Simulation summary

Compound & Symmetry & System & Method & Remark & Result \\
\hline
WNi2 & C2/m & - & PBEsol & - & density of states N(E) averaged over approximately E$_{F}$ ± 0.2 eV 0.867 states/eV per atom; G$_{VRH}$ 103.3 GPa; aggregate Young's modulus Y (VRH) 275.2 GPa; polycrystalline Poisson's ratio ν (Hill average) 0.332; longitudinal wave speed c$_{L}$ in a polycrystal 5.449 km/s; polycrystalline transverse sound velocity 2.735 km/s \\
ordered ZnGa$_{0.5}$Al$_{0.5}$ & #12 & -2.4% (001) biaxial strain & PBEsol & doubtful: the k-mesh, or the interpolation on it, may be too coarse & density of states N(E) averaged over approximately E$_{F}$ ± 0.2 eV 0.285 states/eV per atom; average v$_{F}$ 13.73 10⁵ m/s \\
Pt$_{2}$Cu$_{3}$Ga$_{2}$ & #160 & +3% [0001] uniaxial strain, lateral dimensions fixed & r2SCAN & - & density of states N(E) averaged over approximately E$_{F}$ ± 0.2 eV 0.393 states/eV per atom; total energy per atom referenced to zero strain 9.883 meV/atom; axial stress under uniaxial loading (tensile positive) 7.426 GPa \\
UNi$_{4}$Al & #216 & +3% (001) biaxial strain & LDA+SOC & - & density of states N(E) averaged over approximately E$_{F}$ ± 0.2 eV 1.312 states/eV per atom; total energy per atom referenced to zero strain 15.37 meV/atom; avg. in-plane stress (+ = tension) 6.140 GPa \\
MnCu5 & Cmmm & - & PBEsol & - & density of states N(E) averaged over approximately E$_{F}$ ± 0.2 eV 0.441 states/eV per atom; spin polarization P close to the Fermi level -36.09 %; G$_{VRH}$ 60.17 GPa; aggregate Young's modulus Y (VRH) 159.9 GPa; largest local magnetic moment (spin contribution) 3.542 μ_B; polycrystalline Poisson's ratio ν (Hill average) 0.329 \\
Ga2B2As3Sb & P3m1 & - & PBEsol & - & density of states N(E) averaged over approximately E$_{F}$ ± 0.2 eV 0.193 states/eV per atom; G$_{VRH}$ 36.86 GPa; aggregate Young's modulus Y (VRH) 95.94 GPa; elastic modulus C$_{11}$ 115.8 GPa; elastic modulus C$_{12}$ 55.10 GPa; elastic modulus C$_{13}$ 52.14 GPa \\
TaCo & #123 & - & OFR2 & - & density of states N(E) averaged over approximately E$_{F}$ ± 0.2 eV 0.993 states/eV per atom; average v$_{F}$ 4.354 10⁵ m/s \\
Zr3Ti3GaBi2 & P-62m & +2.4% biaxial strain in the (0001) plane & PBEsol & - & density of states N(E) averaged over approximately E$_{F}$ ± 0.2 eV 0.470 states/eV per atom; total energy per atom referenced to zero strain 12.86 meV/atom; avg. in-plane stress (+ = tension) 3.989 GPa \\